compound & case & theory & remark & formation energy of the added H (relative to H2 at 0 K, uncorrected) [eV] & number of electrons that the defect gives the bottom electrode's own atoms (Bader) & number of electrons that the defect gives the top electrode's own atoms (Bader) & Bader charge of the added H [e] \\
\hline
orthorhombic (Pca2_1) Hf0.5Zr0.5O2(001) ferroelectric capacitor with Ti-terminated TiN(111) electrodes at zero bias & 8 cation planes thick, ordered alloy, rock-salt TiN strained to fit the film, abrupt single-domain model, polarization counted from cubic fluorite, polarized from bottom to top, with one added H atom between cation planes 3 and 4 from the bottom, one per 79 Å², neutral cell & r2SCAN+rVV10 & not checked against measurements; the film became distorted at an interface & 1.99 & 0.05 & 0.01 & 0.59 \\